DFT results

- amorphous Si3N4 with 4.3 NH2 and 4.3 NH per nm², MoCl5 adsorbed on a full inhibitor layer of benzenethiol (bound by PhSH + NH2* → C6H5S* + NH3; 3.4 per nm²), less one molecule per cell,, 1.16 nm² cell: optB88-vdW//r²SCAN+rVV10 (remark: not checked against measurements; one patch of a glass that a learned potential made; the slab has a lower form) molecular adsorption energy, E(surface + molecule) − E(surface) − E(molecule) -1.40 eV
- OH-terminated amorphous Al2O3 (7.2 OH nm⁻²), bis(ethylcyclopentadienyl)ruthenium adsorbed on a full inhibitor layer of ethanol (bound by EtOH + OH* → C2H5O* + H2O; 5.4 per nm²), 1.11 nm² supercell: ωB97M-V//r²SCAN+rVV10 (remark: not checked against measurements; one patch of a glass that a learned potential made; the slab has a lower form) molecular adsorption energy, E(surface + molecule) − E(surface) − E(molecule) -0.90 eV
- clean TiN(100) surface, bis(cyclopentadienyl)ruthenium adsorbed on a full inhibitor layer of ethanol (bound by EtOH → C2H5O* + ½ H2; 6.7 per nm²), 1.78 nm² supercell: optB88-vdW//r²SCAN+rVV10 (remark: not checked against measurements) molecular adsorption energy, E(surface + molecule) − E(surface) − E(molecule) -0.61 eV
- pristine Cu(111), octylphosphonic acid adsorbed, 1.48 nm² supercell: r²SCAN+rVV10 (remark: crowded by its periodic images) molecular adsorption energy, E(surface + molecule) − E(surface) − E(molecule) -1.86 eV
- pristine Mo(110), MoO2Cl2 adsorbed on a full inhibitor layer of pivalic acid (bound by tBuCOOH → C5H9O* + O* + ½ H2; 2.6 per nm²), less one molecule per cell,, 1.54 nm² supercell: optB88-vdW//r²SCAN+rVV10 (remark: not checked against measurements) molecular adsorption energy, E(surface + molecule) − E(surface) − E(molecule) -3.83 eV
- OH-terminated a-WO3 (4.1 OH/nm²) as a model for tungsten native oxide, pyridine adsorbed, 1.46 nm² supercell: rev-vdW-DF2//r²SCAN+rVV10 (remark: not checked against measurements; one patch of a glass that a learned potential made) molecular adsorption energy, E(surface + molecule) − E(surface) − E(molecule) -1.10 eV
- pristine W(110), Mo(CO)6 adsorbed on a full inhibitor layer of methanethiol (bound by MeSH → CH3S* + ½ H2; 8.1 per nm²), 1.48 nm² supercell: optB88-vdW//r²SCAN+rVV10 (remark: not checked against measurements) molecular adsorption energy, E(surface + molecule) − E(surface) − E(molecule) -0.52 eV
- amorphous SiO2 with 4.1 OH per nm², tricarbonyl(trimethylenemethane)ruthenium adsorbed on a full inhibitor layer of (dimethylamino)trimethylsilane (bound by SiMe3(NMe2) + H* → SiC3H9* + C2H7N; 2.8 per nm²), 1.45 nm² cell: r²SCAN+rVV10 (remark: not checked against measurements; one patch of a glass that a learned potential made; the slab has a lower form) molecular adsorption energy, E(surface + molecule) − E(surface) − E(molecule) -0.53 eV
- amorphous HfO2 with 6.7 OH per nm², carrying the product of O-H* + MoO2Cl2 → O-MoO2Cl* + HCl, H2 adsorbed, 1.19 nm² cell: optB88-vdW//r²SCAN+rVV10 (remark: not checked against measurements; one patch of a glass that a learned potential made) molecular adsorption energy, E(surface + molecule) − E(surface) − E(molecule) -0.13 eV
- Cu2O(100) with 5.6 bridging OH per nm² (a model of copper's native oxide), bis(ethylcyclopentadienyl)ruthenium adsorbed on a full inhibitor layer of aniline (bound by aniline + OH* → C6H6N* + H2O; 4.2 per nm²), 1.43 nm² cell: HSE06-D3(BJ)//r²SCAN+rVV10 (remark: not checked against measurements) molecular adsorption energy, E(surface + molecule) − E(surface) − E(molecule) -0.74 eV
- OH-terminated amorphous InGaZnO4 (6.9 OH nm⁻²), bis(ethylcyclopentadienyl)ruthenium adsorbed on a full inhibitor layer of (dimethylamino)trimethylsilane (bound by SiMe3(NMe2) + H* → SiC3H9* + C2H7N; 3.4 per nm²), less one molecule per cell,, 1.16 nm² supercell: r²SCAN+rVV10 (remark: not checked against measurements; one patch of a glass that a learned potential made; the slab has a lower form) molecular adsorption energy, E(surface + molecule) − E(surface) − E(molecule) -0.73 eV
- bare Ru(0001), RuO4 adsorbed on a full inhibitor layer of aniline (bound by aniline → C6H6N* + ½ H2; 1.9 per nm²), 1.57 nm² cell: r²SCAN+rVV10 (remark: not checked against measurements) molecular adsorption energy, E(surface + molecule) − E(surface) − E(molecule) -4.75 eV
- bare Pt(111), trichloro(cyclopentadienyl)hafnium adsorbed, 1.07 nm² cell: RPBE//r²SCAN+rVV10 (remark: not checked against measurements; its electronic state is in doubt) molecular adsorption energy, E(surface + molecule) − E(surface) − E(molecule) 0.63 eV
- hydroxylated monoclinic ZrO2(-111) with 4.5 bridging OH nm⁻², tricarbonyl(trimethylenemethane)ruthenium adsorbed, 1.33 nm² supercell: ωB97M-V//r²SCAN+rVV10 (remark: not checked against measurements) molecular adsorption energy, E(surface + molecule) − E(surface) − E(molecule) -0.82 eV
- clean NiSi(010) facet (space group No. 62 in the Pnma setting, shortest lattice vector b), MoCl5 adsorbed on a full inhibitor layer of aniline (bound by aniline → C6H6N* + H*; 2.7 per nm²), less one molecule per cell,, 1.13 nm² supercell: rev-vdW-DF2//r²SCAN+rVV10 (remark: not checked against measurements; includes a rearrangement of the surface; the slab has a lower form) molecular adsorption energy, E(surface + molecule) − E(surface) − E(molecule) -2.79 eV
- bare C54-TiSi2(001), (dimethylamino)trimethylsilane adsorbed, 1.57 nm² cell: rev-vdW-DF2//r²SCAN+rVV10 (remark: not checked against measurements; includes a rearrangement of the surface; the slab has a lower form) molecular adsorption energy, E(surface + molecule) − E(surface) − E(molecule) -1.01 eV